Computed values

compound  space group  system  method  atomic volume [A^3/atom]
ScInAl$_2$N$_4$  P2/m  -  HSE  10.1
ZrTi2B6  R-3m  -  PET-OMat-S (machine-learned potential)  9.2
Rn  P6$_3$/mmc  pressure: 3 GPa  r2SCAN+D3(BJ)  48.3
Sr$_2$SiN$_2$F$_2$  P-3m1  -  PET-MAD-S 1.6 (machine-learned potential)  18.5